monoclinic Se8 Sn3 Zr1 [P2/m], two-dimensional (2D) nanosheet, 2-layer
functional: r²SCAN+D3(BJ)-ATM
E_vac − E_VBM: 6.40 eV

AlB2-type YSi2, Ag_Y, substitution level 1/8
functional: DFT-r2SCAN
electronic density of states near the Fermi level (within about 0.4 eV): 0.458 states/eV per atom

monoclinic Ge7 S2 Se1 Te4 [Cm], neutral V_S (site 1 of 2), 42-atom cell, chemical potentials of the pure elements
functional: DFT (LDA)
remark: doubtful: it includes the strain energy of another functional's geometry
defect formation enthalpy ΔH_f: 2.68 eV

monoclinic La1 Rh9 Sc2 [C2/m], (100) face, thickness t = 4.2 Å
functional: DFT-PBEsol
electron work function: 4.51 eV

rock-salt ScS [Fm-3m], Cr substituting for Sc, 1 in 16
functional: PET-OMat-S (machine-learned potential)
substitution energy E_sub: 2.79 eV

Be2Zn4SeTe5 [Cm], neutral Zn vacancy (site 3 of 4), 36-atom cell, from the pure elements
functional: DFT-r2SCAN
defect formation enthalpy ΔH_f: 2.30 eV

orthorhombic Pt3 Ru5 [Cmm2], neutral V_Ru (next to 5 Pt and 7 Ru), 32-atom cell, Ru-rich growth conditions
functional: DFT-HSE06
remark: doubtful: it includes the strain energy of another functional's geometry
defect formation enthalpy ΔH_f: 1.14 eV

In2GaN3 [P-3m1], (10-10) surface, 5.5 Å film
functional: DFT-PBEsol
electron work function: 5.12 eV